Simulation summary

Formula  Symmetry  System  Theory  Result
gamma-LiBO2  -  substitutional Zn impurity at the B site, 25% Zn substitution  PBEsol  unit-cell parameter a 4.201 angstrom; lattice parameter c 7.415 angstrom; average nearest-neighbor distance at the 4-coordinate dopant site 1.897 angstrom; per-atom volume change ΔV/V0 14.03 %
ordered Cd0.25Zn0.75O  P3m1, No. 156  -  PBEsol  unit-cell parameter a 3.291 angstrom; lattice parameter c 10.88 angstrom